monoclinic Ba₂TiO₄ (space group P2₁/c) by DD-RSH-CAM with spin-orbit coupling → calculated band gap 7.24 eV
monoclinic ZnHfTa₂O₈ (space group C2/c) by HSE06 hybrid DFT → calculated band gap 5.69 eV
monoclinic MoTe₂O₇ (space group P2₁/c) by HSE06 hybrid DFT → calculated band gap 3.98 eV
cubic Li₃Sn (space group Fm3̄m) by r2SCAN meta-GGA → calculated band gap 0.00 eV
monoclinic Cu₂CdSiS₄ (space group P2₁/m) by HSE06 hybrid DFT → calculated band gap 2.20 eV; vs expt.: Cu2CdSiS4 (wurtz-stannite, Pmn21): band gap 2.45 eV (300 K, indirect)
rhombohedral InAl(BO₃)₂ (space group R3̄) by evGW0 → calculated band gap 7.42 eV
Cu2NiSi (space group P21/m) by r2SCAN meta-GGA → calculated band gap 0.00 eV
orthorhombic YCuMg₃S₅ (space group Pnnm) by HSE06 hybrid DFT → calculated band gap 2.50 eV